| compound | case | theory | remark | initial-state In 1s core-level binding energy shift relative to the In average in the defect-free film [eV] | initial-state In 1s core-level shift (CLS) from the same atom's binding energy in the pristine structure [eV] |
|---|---|---|---|---|---|
| reduced-density amorphous InGaZnO4 (ρ = 5.24 g cm⁻³) | In atom (bonded to 5 O; 2.70 Å from the defect) at interstitial H (charge -1; as H on metal; nearest metals Ga at 1.6 Å, Ga at 2.5 Å, In at 2.7 Å, Ga at 3.2 Å and Ga at 3.8 Å) | r2SCAN meta-GGA | not checked against measurements; a learned potential made the glass; usually not the lowest form at this charge; without the cell's charged background, about 0.2 eV higher per unit of positive charge; with the core hole its sign may differ | -0.05 | -0.02 |